First-principles data

- gaseous Ti(NMe2)(OH), name: (dimethylamido)(hydroxo)titanium: ωB97M-V//ωB97X-D3(BJ) contribution of titanium 4s atomic orbitals to the molecular orbital holding the excess electron in the relaxed anion 59 %, contribution of titanium 3d atomic orbitals to the molecular orbital holding the excess electron in the relaxed anion 24 %, excess-electron MO fraction outside the free atoms' occupied AO shells (optimized anion) 14 %, root-mean-square (RMS) radius of the orbital occupied by the extra electron in the geometry-optimized anion 2.7 Å
- gaseous TiEt, name: ethyltitanium: ωB97M-V//ωB97X-D3(BJ) contribution of titanium 4s atomic orbitals to the molecular orbital holding the excess electron in the relaxed anion 70 %, contribution of titanium 3d atomic orbitals to the molecular orbital holding the excess electron in the relaxed anion 6 %, excess-electron MO fraction outside the free atoms' occupied AO shells (optimized anion) 18 %, root-mean-square (RMS) radius of the orbital occupied by the extra electron in the geometry-optimized anion 2.8 Å
- gaseous Ti(NH2), name: amidotitanium: ωB97M-V//ωB97X-D3(BJ) contribution of titanium 4s atomic orbitals to the molecular orbital holding the excess electron in the relaxed anion 76 %, contribution of titanium 3d atomic orbitals to the molecular orbital holding the excess electron in the relaxed anion 4 %, excess-electron MO fraction outside the free atoms' occupied AO shells (optimized anion) 18 %, root-mean-square (RMS) radius of the orbital occupied by the extra electron in the geometry-optimized anion 2.8 Å
- gaseous TiCl(NMe2), name: chloro(dimethylamido)titanium: ωB97M-V//ωB97X-D3(BJ) (remark: a ground state's spin is unsure) contribution of titanium 4s atomic orbitals to the molecular orbital holding the excess electron in the relaxed anion 56 %, contribution of titanium 3d atomic orbitals to the molecular orbital holding the excess electron in the relaxed anion 33 %, excess-electron MO fraction outside the free atoms' occupied AO shells (optimized anion) 9 %, root-mean-square (RMS) radius of the orbital occupied by the extra electron in the geometry-optimized anion 2.3 Å